First-principles data

With r²SCANh, we obtain for a neutral Ti vacancy defect (6-fold site) in TiO₂(B) (36-atom supercell) a computed largest energy gap near the Fermi level of 1.708 eV, a computed HOMO-LUMO gap of 1.311 eV, a total spin moment per cell of 4 μ_B and a highest spin moment of any atom of 0.763 μ_B. When TiO2 (TiO2 (B), C2/m) is measured, the band gap is 3.0 eV (n-type).
With GGA-PBEsol, we obtain for the Cs₂TeI₆ (111) surface [No. 225] (d_slab = 20.1 Å) a computed smallest valence-to-conduction band gap at the same k-point of 1.272 eV.
With PET-OMat-S (machine-learned potential), we obtain for a neutral Si vacancy defect (6-fold site) in PdNi₃Ge₂Si₂ [No. 6] (relative to the pure elements, supercell of 32 atoms) a defect formation energy of 1.5 eV.
Calculations on the NiCu₄ (001) surface [No. 12] (d_slab = 16.3 Å) with GGA-PBE yield a computed band gap of 0.0 eV. Experiment gives bulk Cu0.8Ni0.2 (alloy) a band gap of 0 eV (metallic, no gap).
Calculations on BiSb₃Se₃Te₃ [No. 8] with r²SCAN+D3(BJ) yield a lattice parameter a of 20.33 Å, a lattice parameter b of 4.175 Å, a lattice parameter c of 7.222 Å, a crystallographic density Dx of 6.528 g/cm³, a mean nearest-neighbor separation of 2.891 Å and a lattice angle β of the conventional cell of 97.69 degrees.
Calculations on a two-dimensional crystal of ordered Bi₂Se₀.₅Te₂.₅ with GGA-PBE yield a computed largest energy gap near the Fermi level of 0.889 eV and a computed HOMO-LUMO gap of 0.889 eV.
With GGA-PBE, we obtain for the CoNiSi₂ (110) surface [No. 25] (d_slab = 8.7 Å) a density of electronic states g(E) within roughly 0.2 eV on either side of the Fermi level of 0.569 states/eV per atom.
Calculations on the ordered Ta₀.₅Nb₀.₅ (100) surface [No. 65] (d_slab = 9.8 Å) with GGA-PBEsol yield a WF of 3.7 eV.
Calculations on B substituting for C in Hf2ZrCN [R3m] (25% B) with GGA-PBE yield a lattice parameter a of 3.298 Å, a lattice parameter c of 23.70 Å, an average distance from the impurity site to the 6 nearest atoms of 2.332 Å and a relative variation of the volume per atom of 1.231 %.
With DFT-LDA, we obtain for the Ta₂NbC₃ (101̄0) surface [No. 164] (d_slab = 10.9 Å) a density of electronic states g(E) within roughly 0.2 eV on either side of the Fermi level of 0.404 states/eV per atom.
Calculations on a neutral S vacancy defect (next to 3 Ta) in TaWS₂Se₂ [No. 156] (relative to the pure elements, supercell of 24 atoms) with PET-MAD-S 1.6 (machine-learned potential) (remark: doubtful: it includes the strain energy of another functional's geometry) yield a defect formation energy of 3.3 eV.
Calculations on a two-dimensional crystal of ZrSeTe [No. 156] (2 monolayers) with DFT-LDA (remark: doubtful) yield a WF of 5.2 eV.
Calculations on the YScInN₃ (010) surface [No. 44] (d_slab = 7.0 Å) with r²SCAN yield an E_vac − E_CBM of 2.3 eV.
With PBE+D3(BJ), we obtain for Cl incorporated on the Se sublattice (site 3 of 3) in ordered SnS₁.₂₅Se₀.₇₅ [No. 6] (1 in every 6 substituted) a lattice parameter a of 6.481 Å, a lattice parameter b of 3.739 Å, a lattice parameter c of 11.77 Å, an average distance from the impurity site to the 3 nearest atoms of 2.781 Å and a relative variation of the volume per atom of -0.030 %.
Calculations on the Co₃Al₄ (001) surface [No. 12] (d_slab = 13.5 Å) with GGA-PBEsol yield a mean nearest-neighbor separation of 2.364 Å, a slab thickness d between the centres of the outermost atoms of 11.89 Å and a minimum nearest-neighbour distance of 2.329 Å.
With GGA-PBE, we obtain for WNiSi [No. 38] a density of electronic states g(E) within roughly 0.4 eV on either side of the Fermi level of 0.592 states/eV per atom.
With GGA-PBEsol, we obtain for the ordered Cd₀.₇₅Zn₀.₂₅O (010) surface [No. 12] (d_slab = 4.9 Å) an IP of 5.0 eV.
Calculations on the rock-salt KCl (110) surface (d_slab = 11.3 Å) with GGA-PBE yield a mean nearest-neighbor separation of 3.110 Å, a slab thickness d between the centres of the outermost atoms of 8.937 Å and a minimum nearest-neighbour distance of 3.077 Å.
Calculations on InGa3O6 [Cm] with PBE0@PBE yield a computed band gap of 4.3 eV. When (In0.25Ga0.75)2O3 (alloy) is measured, the band gap is 4.55 eV (PLD film).
Calculations on ordered Sn₀.₆₂₅Si₀.₃₇₅ [No. 215] with r²SCAN yield an average volume per atom of 29 Å³/atom.
Calculations on the ordered Sn₀.₂₅Ge₀.₇₅ (001) surface [No. 12] (H-passivated thin film, t = 21.4 Å) with GGA-PBEsol (remark: doubtful) yield a density of electronic states g(E) within roughly 0.2 eV on either side of the Fermi level of 0.023 states/eV per atom.
With GGA-PBE, we obtain for the Au₃Cu (111) surface [No. 221] (d_slab = 4.6 Å) (remark: doubtful: it includes the strain energy of another functional's geometry) a surface energy γ of 0.7 J/m2.
With GGA-PBE, we obtain for a neutral O vacancy defect (next to 2 Mg and 4 Ni) in MgNiO₂ [No. 12] (24-atom supercell) (remark: doubtful) an avg. 1NN radial relaxation around the defect (+ outward, − inward) of -0.041 Å and a max. displacement of host atoms of 0.121 Å.
Calculations on a two-dimensional crystal of ordered SnS₁.₅Se₀.₅ [No. 8] (3 monolayers) with r²SCAN+D3(BJ) (remark: doubtful) yield an E_vac − E_CBM of 5.1 eV.
With DFT-LDA, we obtain for the ordered Ge₀.₅Si₀.₅O₂ (100) surface [No. 65] (d_slab = 9.1 Å) (remark: doubtful: it includes the strain energy of another functional's geometry) a surface energy γ of 1.7 J/m2.
With PBEsol+D3(BJ), we obtain for Ga₂Al₂Sb₃As [No. 42] (remark: doubtful: it includes the strain energy of another functional's geometry) a mixing energy relative to GaAlAs₂ and GaAlSb₂ in the P4̄m2 structure of 11.94 meV per atom.
Calculations on a neutral In-on-Al antisite defect (site 1 of 2) in In₂GaAl₂P₅ [No. 8] (30-atom supercell) with HSE06@PBE yield a computed largest energy gap near the Fermi level of 2.163 eV and a computed HOMO-LUMO gap of 2.163 eV.
Calculations on the Na₄PdPtAs₄ (100) surface [No. 12] (d_slab = 20.4 Å) with GGA-PBE yield a mean nearest-neighbor separation of 2.727 Å, a slab thickness d between the centres of the outermost atoms of 18.70 Å and a minimum nearest-neighbour distance of 2.486 Å.
With GGA-PBE, we obtain for the (11-20) surface of CuInO2 [P3m1] (3.4 Å film) a surface energy γ of 0.6 J/m2.
With HSE, we obtain for the NaAgClBr (112̄0) surface [No. 160] (d_slab = 8.3 Å) a computed band gap of 3.8 eV.
With rev-vdW-DF2, we obtain for ScIn₂Al₂GaN₆ [No. 8] a CBM effective mass of 0.21 m0.
With DFT-LDA, we obtain for a sheet of SiS2 [P21/c] (2 layers) a computed smallest valence-to-conduction band gap at the same k-point of 3.157 eV.